Computed values

A defect pair of a C-on-Si antisite defect and a native C interstitial in 4H-SiC (4H polytype, charge +1, spin 1/2, on the quasi-cubic site of Si, about Cs symmetry, nucleus: C with 1 C at 1.52 Å and 3 Si at 1.88 to 1.98 Å, 1.52 Å from the atom with the most spin, mean of 2 alike) was studied in HSE06, where its smallest-magnitude principal value of the ¹³C hyperfine tensor equals -7.83 MHz, its intermediate-magnitude principal value of the ¹³C hyperfine tensor equals -17.6 MHz, its largest-magnitude principal value of the ¹³C hyperfine tensor equals -19.3 MHz and its core-polarization contribution to the ¹³C isotropic hyperfine coupling constant equals -0.69 MHz.